ordered Hg0.4Zn0.6Se0.8Te0.2 in R3m, #160
functional: Stillinger-Weber (force field)
shear modulus (Hill average): 25.18 GPa
Young's modulus (Hill average): 66.74 GPa
elastic constant C11: 106.4 GPa
elastic constant C12: 49.89 GPa
elastic constant C13: 41.51 GPa
elastic constant C33: 95.94 GPa

ordered AlAs0.6Sb0.4 in Cm, #8
functional: PET-OMat-S+D3(BJ) (machine-learned potential)
shear modulus (Hill average): 34.44 GPa
Young's modulus (Hill average): 87.81 GPa
Poisson's ratio (Hill average): 0.275
Vickers hardness (empirical estimate): 5.200 GPa
longitudinal speed of sound in a polycrystal: 5.278 km/s
transverse speed of sound in a polycrystal: 2.941 km/s

Al3Rh2Nb in P4/mmm, #123
functional: PET-OMat-S (machine-learned potential)
shear modulus (Hill average): 85.88 GPa
Young's modulus (Hill average): 220.0 GPa
elastic constant C11: 290.0 GPa
elastic constant C12: 94.56 GPa
elastic constant C13: 127.5 GPa
elastic constant C33: 230.2 GPa

InLaSe2 in R-3m, #166
functional: DFT-PBEsol
shear modulus (Hill average): 19.70 GPa
Young's modulus (Hill average): 50.49 GPa
elastic constant C11: 63.77 GPa
elastic constant C12: 20.57 GPa
elastic constant C13: 29.13 GPa
elastic constant C33: 61.53 GPa

Ti8Ta4CoNi3 in I4/mmm
functional: EAM (force field)
remark: doubtful: it relaxed to a cell whose proportions differ from the given one's by over 8%
shear modulus (Hill average): 35.69 GPa
Young's modulus (Hill average): 97.60 GPa
highest zone-centre vibration of the computed cell: 273.2 cm⁻¹
Poisson's ratio (Hill average): 0.367
longitudinal speed of sound in a polycrystal: 4.434 km/s
transverse speed of sound in a polycrystal: 2.030 km/s

Rh3Ir4 in I4/mmm, #139
functional: MACE-MPA-0 (machine-learned potential)
shear modulus (Hill average): 193.5 GPa
Young's modulus (Hill average): 494.3 GPa
elastic constant C11: 652.1 GPa
elastic constant C12: 202.8 GPa
elastic constant C13: 265.1 GPa
elastic constant C33: 563.7 GPa

Ga3ZnCa in I-4m2, #119
functional: PET-OMAD-S (machine-learned potential)
shear modulus (Hill average): 29.26 GPa
Young's modulus (Hill average): 75.22 GPa
elastic constant C11: 88.84 GPa
elastic constant C12: 38.97 GPa
elastic constant C13: 39.00 GPa
elastic constant C33: 118.5 GPa

Al3Co3Nb2TaLi3 in Imm2, #44
functional: DFT-PBEsol
shear modulus (Hill average): 103.5 GPa
Young's modulus (Hill average): 254.8 GPa
highest zone-centre vibration of the computed cell: 514.1 cm⁻¹
energy of mixing from LiTaCoAl and LiNbCoAl in the F-43m structure: -0.304 meV/atom
Poisson's ratio (Hill average): 0.231
longitudinal speed of sound in a polycrystal: 6.508 km/s

Ba2P in Fd-3m, #227
functional: DFT-PBEsol
shear modulus (Hill average): 7.00 GPa
Young's modulus (Hill average): 18.19 GPa
elastic constant C11: 21.44 GPa
elastic constant C12: 11.85 GPa
elastic constant C44: 9.03 GPa
Poisson's ratio (Hill average): 0.298

ordered Hf0.75Ti0.25S2 in R-3m, #166
functional: PET-OMat-S+D3(BJ) (machine-learned potential)
shear modulus (Hill average): 21.26 GPa
Young's modulus (Hill average): 54.24 GPa
elastic constant C11: 139.1 GPa
elastic constant C12: 34.56 GPa
elastic constant C13: 11.80 GPa
elastic constant C33: 40.01 GPa

Y4Ag4SeS3Te4 in Cm
functional: MACE-MPA-0 (machine-learned potential)
shear modulus (Hill average): 17.43 GPa
Young's modulus (Hill average): 47.25 GPa
highest zone-centre vibration of the computed cell: 267.7 cm⁻¹
energy of mixing from YAgSeTe and YAgSTe in the R-3m structure: 1.844 meV/atom
Poisson's ratio (Hill average): 0.355
longitudinal speed of sound in a polycrystal: 3.675 km/s

Zr6N5O in C2/m
functional: MACE-MPA-0 (machine-learned potential)
shear modulus (Hill average): 109.7 GPa
Young's modulus (Hill average): 284.0 GPa
Poisson's ratio (Hill average): 0.294
longitudinal speed of sound in a polycrystal: 7.285 km/s
transverse speed of sound in a polycrystal: 3.933 km/s
elastic Debye temperature: 565.3 K

Cu5Ge in Cmmm, #65
functional: PET-MAD-S 1.6 (machine-learned potential)
shear modulus (Hill average): 48.79 GPa
Young's modulus (Hill average): 129.5 GPa
Poisson's ratio (Hill average): 0.327
longitudinal speed of sound in a polycrystal: 4.605 km/s
transverse speed of sound in a polycrystal: 2.334 km/s
elastic Debye temperature: 339.6 K

Fe6Ge2P in P-62m, #189
functional: MACE-MPA-0 (machine-learned potential)
shear modulus (Hill average): 54.05 GPa
Young's modulus (Hill average): 143.8 GPa
elastic constant C11: 211.4 GPa
elastic constant C12: 109.1 GPa
elastic constant C13: 119.5 GPa
elastic constant C33: 164.3 GPa

Ag2RhMg3 in P-3m1, #164
functional: MACE-MPA-0 (machine-learned potential)
shear modulus (Hill average): 30.09 GPa
Young's modulus (Hill average): 79.39 GPa
elastic constant C11: 130.0 GPa
elastic constant C12: 52.77 GPa
elastic constant C13: 38.81 GPa
elastic constant C33: 138.4 GPa

Y2SeSTe in Imm2, #44
functional: DFT-r2SCAN
shear modulus (Hill average): 24.31 GPa
Young's modulus (Hill average): 62.00 GPa
energy of mixing from Y2Se2Te and Y2S2Te in the Immm structure: 11.67 meV/atom
Poisson's ratio (Hill average): 0.275
longitudinal speed of sound in a polycrystal: 4.210 km/s
transverse speed of sound in a polycrystal: 2.344 km/s